Calculated properties

## Ru45Mo30N25 (amorphous), from a melt-quench simulation
PBEsol results
remark: a learned potential made the glass
shortest N–N nearest-neighbor distance: 2.47 Å
minimum N–Mo interatomic distance: 1.92 Å
minimum N–Ru interatomic distance: 1.91 Å
shortest Mo–Mo nearest-neighbor distance: 2.58 Å
minimum Mo–Ru interatomic distance: 2.38 Å
shortest Ru–Ru nearest-neighbor distance: 2.37 Å

## amorphous InGaZnO4 slab, bare before O was replaced by 2 Br at 0.9 per nm², recoil ejection of ZnBr from the surface, ZnBr (bridging ligands included) kicked normal to and out of the surface, 2 Zn-O, 1 Zn-Br and 1 Br-Zn bonds to the surface, Zn lying 1.53 Å below the top atom, 1.16 nm² lateral cell, 0 K
RPBE on r2SCAN geometries results
remark: not checked against measurements; a learned potential made the glass
energy cost of removing a neutral ZnBr group with both fragment and surface held rigid: 4.88 eV

## Al (space group No. 225), Sb randomly substituted for Al, N_defects/N_sites = 12.0/100, static ions, directional average
LDA + Kubo-Greenwood on PBEsol geometries results
remark: a cell changed shape, which a film might not allow
residual electrical resistivity: 10.2 μΩ·cm
residual resistivity per unit defect concentration: 0.85 μΩ cm per % of sites

## gaseous MnCp(CO)2(NCMe), name: (acetonitrile)dicarbonyl(cyclopentadienyl)manganese
ωB97X-D3(BJ) results
zero-point energy correction: 4.119 eV

## MoO2I2* → MoOI2* + O* on Mo(110) already carrying 14.3 × 10¹⁴ Zn adatoms/cm², 1.12 nm² of surface per periodic cell
r2SCAN+rVV10//rev-vdW-DF2 results
remark: the same calculation in rev-vdW-DF2 missed its lab check on clean surfaces' barriers; DFT didn't follow the whole path
energy of the activated complex relative to the reactant in the gas phase: -1.01 eV
transition-state energy relative to that on the clean surface, both referenced to the gas phase: 5.54 eV

## HfO2 (space group Pca21), Mg on Hf's site, charge -1, spin 1/2, about C1 symmetry
DD-PBE0 on HSE06 geometries results
remark: this charge is never the stable one; the electron may be partly the host's own
summed spin population Σρ(Hf): -0.03 electrons
summed spin population Σρ(Mg): 0.00 electrons
summed spin population Σρ(O): 1.03 electrons

## amorphous oxide of Ga and Zn in the atomic ratio 5:1, O atom (bonded to 2 Ga and 1 Zn; 2.29 Å from the defect) at interstitial H (charge -1; as a hydroxyl; nearest metals Ga at 2.2 Å, Zn at 2.5 Å, Ga at 2.5 Å, Ga at 2.7 Å and Ga at 3.1 Å)
LAK on r2SCAN geometries results
remark: such values missed their lab check; a learned potential made the glass; metals trap two of the electrons; includes a lasting rearrangement of the glass
electric quadrupole coupling constant C_Q of the O-17 nucleus: 5.44 MHz

## MgZnSe2 (space group P-4m2), Sr on Zn's site, an ordered alloy, in the growth that favours it most, with chemical potentials relative to the elements of -4.67 eV for Sr and -1.59 eV for Zn
r2SCAN+rVV10 with HSE06 band edges results
remark: not converged with the cell's size; not checked against measurements
E_f(q = +2, EF = E_VBM): 1.62 eV
E_f(q = 0, EF = E_VBM): 1.36 eV
defect formation enthalpy with the Fermi energy at midgap: 1.36 eV

## TiO2:Sc (rutile, 2 Sc_Ti + 1 V_O in 24 f.u.), space group P1, fully optimized lattice, most stable atomic arrangement found
DD-PBE0 on r2SCAN+rVV10 geometries results
remark: not checked against measurements
calculated bandgap energy: 3.35 eV

## cubic InP (space group No. 216), germanium atom occupying a phosphorus lattice site (Ge_P), charge 0, spin 1/2, about C1 symmetry, nucleus: Ge with 4 In at 2.57 to 2.70 Å, part of the defect and with the most spin
PBEsol on HSE06 geometries results
remark: sensitive to the k-mesh
net unpaired spin inside the atomic Voronoi polyhedron: 0.196 electrons

## alpha-Al2O3, gallium–nitrogen complex (Ga_Al–N_O), lowest-energy structure taken separately for each charge
r²SCAN results
remark: not checked against measurements
relaxation volume for q = -1, EF at the VBM: 6.0 Å3
ΔV_rel (q = -1, EF = EC): -2.0 Å3
slope of defect formation energy vs. (001) biaxial tensile strain, charge state -1, Fermi level at VBM: -248 meV/%
lowest slope of formation energy vs. tensile strain among defect orientations, uniaxial stress along [100], charge -1, Fermi level at the valence band maximum: -96 meV/%
maximum strain derivative of the defect formation energy over orientations, uniaxial tension along [100], charge state -1, Fermi level at the VBM: -78 meV/%

## ion-pair production in the gas phase (e + WCl5(NiPr2) → WCl4(NiPr2)⁺ + Cl⁻ + e)
B2GP-PLYP-D3(BJ)//ωB97X-D3(BJ) results
remark: not checked against measurements
0 K thermochemical threshold energy: 5.88 eV

## dried amorphous SiO2 substrate with exposed, strained silicon sites and 1.4 × 10¹⁴ free OH groups per cm², N atom (bonded to 2 C and Zr; one of 3 alike) of intact adsorbed Zr(NEtMe)4, surface coverage 0.69 nm⁻²
r2SCAN ΔSCF on r2SCAN+rVV10 geometries results
remark: not checked against measurements; one small patch, and a learned potential made the glass; the surface is metastable, as it has a lower form; at best metastable, as a reacted form is lower
N 1s binding energy shift relative to N bonded to 2 C and Zr in gas-phase TEMAZ: 0.57 eV
initial-state part of the N 1s shift (relative to N bonded to 2 C and Zr in gaseous Zr(NEtMe)4): 1.20 eV
final-state (screening) part of the N 1s shift (relative to N bonded to 2 C and Zr in gaseous Zr(NEtMe)4): -0.63 eV

## Ni at the coincidence interface of Rh(111) with two sheets of graphene, one solute atom per 0.81 nm², matched at 13:16 surface cells, rotated by 13.9°, graphene strained by -1.6% and -1.6%
RPBE+D4 results
remark: the same calculation in r2SCAN missed its lab check; an idealized interface, with no sites tried inside the graphene; its dispersion energy is unsure; its electronic state is unsure
change in ideal cleavage energy per impurity atom with the impurity staying on graphene (Rice–Wang, negative if weakening): 3.90 eV

## Ge (Fd-3m) with Ti on 0.781% of the Ge sites (3.4×10²⁰ cm⁻³), periodic array of neutral dopants, at the undoped r2SCAN lattice, no spin-orbit coupling, conduction band edge taken at L
r²SCAN results
remark: not checked against measurements; other states lie between the host-like edges
calculated eigenvalue gap between occupied and empty bands of the doped system on the k-mesh used: 0.479 eV

## non-crystalline In–Ga–Zn oxide with [In]:[Ga]:[Zn] = 2:3:1, Ga atom (bonded to 5 O; 3.85 Å from the defect) at an O vacancy holding one H (charge -1; as H on metal; the missing O was bonded to 1 In, 1 Ga and 1 Zn; nearest metals In at 1.8 Å, Zn at 2.1 Å, Ga at 2.3 Å, In at 3.2 Å and In at 3.3 Å)
r²SCAN results
remark: not checked against measurements; a learned potential made the glass; it may ionize in a larger cell; metals trap two of the electrons, and in HSE06 such forms are almost never as stable as charge +1; includes a lasting rearrangement of the glass; without the cell's charged background, about 0.2 eV higher per unit of positive charge; with the core hole its sign may differ
ΔEB(Ga 1s, initial state) with respect to the pristine-film Ga average: -0.06 eV
Ga 1s binding energy shift in the initial-state approximation, relative to the same atom without the defect: -0.08 eV

## reaction AlH3(N(CH3)3)* → AlH3* + N(CH3)3* on Al/Cu-terminated θ-CuAl2(101)
harmonic transition-state theory on optB88-vdW//rev-vdW-DF2 results
remark: the same calculation in rev-vdW-DF2 missed its lab check on barriers; a bond is so stretched that an adsorbate may be little more than its pieces; the barrier may be far too high, as the path may not begin at the reactant's lowest pose; it probably has a faster way to split
lg(k_fwd/s⁻¹) at 200 °C: 7.3
lg(k_fwd/s⁻¹) at 300 °C: 8.4
lg(k_fwd/s⁻¹) at 400 °C: 9.2

## amorphous In-Ga-Zn oxide (In:Ga:Zn = 1:1:4), O atom (bonded to 2 In and 2 Zn at 1.99 to 2.40 Å), defect-free, quenched sample 6
LAK on r2SCAN geometries results
remark: such values missed their lab check; a learned potential made the glass
electric quadrupole coupling constant C_Q of the O-17 nucleus: -2.33 MHz

## Ge(100)-(2×1), with one OH and one H on each dimer, and every OH on the same side of the row, band of the torsion of OH bonded to Ge (the higher in wavenumber of 2 such; one mode per cell) at the reacting site after the step O-H* + SiMe3(NMe2) → O-SiMe3* + HNMe2, 1.3 nm² cell
r2SCAN+rVV10 results
remark: not checked against measurements; the product may have lower forms
out-of-plane IR intensity per cell: 1.9 km/mol

## Ir (space group Fm-3m), free-standing 1.52 nm diameter [111] nanowire, 85 atoms per repeat, 300 K, current along the wire
r²SCAN results
remark: not checked against measurements
ballistic conductance: 11.1 G₀
Sharvin conductance per unit area: 0.472 ×10¹⁵ S/m²
ballistic conductance per area normalized to the bulk value: 0.250
relative conductivity σ/σ_bulk (constant-τ approximation, same τ for both): 0.0507

## interstitial H in amorphous In2O3 (in cells of 150 atoms), mean over sites
HISS + transition-state theory with r2SCAN prefactors results
remark: a learned potential made the glass; not checked against measurements
log10(k/s⁻¹) for the lowest-barrier proton transfer between O atoms at 100 °C, q = +1: 2.9
log10(k/s⁻¹) for the lowest-barrier proton transfer between O atoms at 250 °C, q = +1: 5.8
log10(k/s⁻¹) for the lowest-barrier proton transfer between O atoms at 400 °C, q = +1: 7.4

## elementary step Mo(NH3)P(PF3)2* → Mo(NH3)P(PF3)* + PF3* on the Mo/N termination of β-Mo2N(001)
r2SCAN+rVV10//rev-vdW-DF2 results
remark: this method puts whole depositions too far uphill
surface reaction energy ΔE, each adsorbate in its own cell: 0.19 eV

## SiF2I(ads) → SiFI(ads) + F(ads) on CoSi2(110) with mixed Co/Si termination
RPBE//rev-vdW-DF2 results
barrier height from the adsorbed reactant to the transition state: 0.91 eV

## bond cleavage in ScI3* yielding ScI2* and I* on the Al/Sc-terminated (111) facet of Al3Sc decorated with Sc adatoms at 10.3 nm⁻², 1.16 nm² of surface per periodic cell
harmonic transition-state theory on rev-vdW-DF2 results
remark: this method missed its lab check on clean surfaces' barriers; an adsorbed state may be short-lived; it may split as it lands; the saddle has no imaginary mode on a rigid slab; may be too fast, as any rise to the separated fragments isn't counted
lg(k_fwd/s⁻¹) at 200 °C: 11.2
lg(k_fwd/s⁻¹) at 300 °C: 11.5
lg(k_fwd/s⁻¹) at 400 °C: 11.7